[PBEsol on HSE06 geometries] 4H-silicon carbide, Mg substitutional on Si adjacent to a Mg substitutional on Si (Mg_Si–Mg_Si), 4H polytype, charge -1, spin 3/2, on the hexagonal site of Si and the quasi-cubic site of Si, about C1 symmetry (remark: such values missed their lab check; not corrected for spin contamination; values under 150 MHz may be the supercell's): spin-spin dipolar zero-field splitting parameter D = 609 MHz, magnitude of the transverse zero-field splitting from dipolar spin-spin coupling alone = 113 MHz
[rev-vdW-DF2//r2SCAN+rVV10] (111)-oriented SrF2 surface, reaction Sr(C2H5)* + F* + Zn(C2H5)2(g) → Sr(C2H5)2* + ZnF(C2H5)(g) at a top Sr atom (originally bonded to 7 F), 1.29 nm² cell (remark: not checked against measurements): reaction energy ΔE for taking up the ligand = 2.00 eV
[r2SCAN-D4//ωB97X-D3(BJ)] gas-phase DEA channel YCl3(thf) + e⁻ → Cl⁻ + YCl2(thf), thf: tetrahydrofuran (remark: not checked against measurements): 0 K thermochemical threshold energy = 2.06 eV
[HISS] monoclinic zirconia [P21/c], Be substitutional on Zr (Be_Zr), net spin 0 μB at charge 0 and 1 μB at charge -1, in a metastable form at charge -1 (remark: it has rearranged away from the named sites; the same atoms are lower as another defect; a lower electronic state was found; one charge is never the lowest (negative U); one vibration describes it poorly; from an extrapolated curve; such barriers missed their lab check, and real ones can be far lower): classical e⁻ capture barrier (CCD curve crossing, q_initial = 0) = 0.10 eV, electron capture barrier from Marcus theory (initial charge state 0) = 0.02 eV
[ωB97M-V//ωB97X-D3(BJ)] the gas-phase protolysis Ni(EtCp)2 + N2H4 → Ni(NH2NH)(EtCp) + EtCpH, EtCpH: 1-ethylcyclopentadiene: triplet-path quantum tunneling correction factor (Eckart method, highest TS, T = 100 °C) = 1.2, triplet-path quantum tunneling correction factor (Eckart method, highest TS, T = 200 °C) = 1.1, triplet-path quantum tunneling correction factor (Eckart method, highest TS, T = 300 °C) = 1.1, triplet-path quantum tunneling correction factor (Eckart method, highest TS, T = 400 °C) = 1.1
[ωB97M-V/SMD//B3LYP-D4 with 12 explicit outer waters and a learned potential's vibrations] the aqueous conversion of [Te(PO4)(OH)5]²⁻ (octahedral, singlet, ligand bound by 1 phosphoryl O) to [TeO(HPO4)(OH)4]²⁻ (octahedral, singlet, ligand bound by 1 phosphoryl O, protonated at phosphoryl O), balanced by liquid water; ligand, in any protonation state: phosphate (remark: not checked against measurements; unsure by about 10 kJ/mol): ΔG° at 25 °C = 15.0 kJ/mol
[PBEsol on rescaled r2SCAN geometries] AlTi2N [P63/mmc], one O atom captured by the Al monovacancy, O next to 3 Ti (remark: not checked against measurements): binding energy Eb between the vacancy and the O interstitial (zero-point vibrations omitted, positive if binding is favourable) = 0.67 eV, energy released when the vacancy captures an interstitial O atom (positive if exothermic, with r²SCAN zero-point correction) = 0.67 eV
[r2SCAN on PBEsol geometries] molybdenum [Im-3m], random substitution of molybdenum by sulfur, 6.0 per 100 lattice sites: DOS at EF = 0.60 states/(eV atom)
[PBE0-D3(BJ)//ωB97X-D3(BJ)] the gas-phase ligand exchange SiF3CH3 + Al(CH3)3 → SiF2(CH3)2 + Al(CH3)2F (remark: not checked against measurements): Δ‡H at 298 K (singlet PES, referenced to separated reactants) = 43.5 kJ/mol
[ωB97M-V//ωB97X-D3(BJ)] gas-phase dissociation Co(vtms)(CO)(NO)⁺ (rearranged) → Co(CO)(NO)⁺ + SiMe3(vinyl), vtms: vinyltrimethylsilane (remark: not checked against measurements; spin-contaminated): dissociation energy at 0 K = 1.89 eV
[r2SCAN ΔSCF on r2SCAN+rVV10 geometries] bare hexagonal La2O3(0001), Cl atom (in Cl2HSi; bonded to Si, and to La of the surface; one of 2 alike) of reacted SiHCl3 (split into Cl2HSi (on La and O) and Cl (on La)), coverage 0.83 per nm² (remark: not checked against measurements; other products may be lower): initial-state component of the Cl 2p3/2 binding energy shift with respect to Cl bound to Si in gaseous SiHCl3 = -0.68 eV
[ωB97M-V//ωB97X-D3(BJ)] product complex of the gas-phase protolysis MoHCp(CO)3 + N2H4 → MoH(NH2NH)(CO)3 + CpH, singlet (remark: not checked against measurements): relative enthalpy at 298 K (vs. separated reactants) = 109.6 kJ/mol